DFT results

Q: What does r²SCAN+rVV10 give for a Si dangling bond (backed by three Si, a centre of the Pb family) near the interface of SiO₂ on strained Si₀.₇₅Ge₀.₂₅(110), lattice-matched in-plane to Si (0.9 Å into the Si0.75Ge0.25 from interface 1, total charge 0, reaction: Si-H + HF → Si-F + H2) (remark: one path at one site in one model; not checked against measurements)?
A: The ΔE_IS relative to a lone neutral passivated DB and HF gas is -0.46 eV, the ΔE_TS relative to a lone neutral passivated DB and HF gas is 1.17 eV, the ΔE of the final state (reference: passivated site alone at q = 0 and free HF) is -0.98 eV and the reaction energy from isolated reactants to isolated products is -1.02 eV.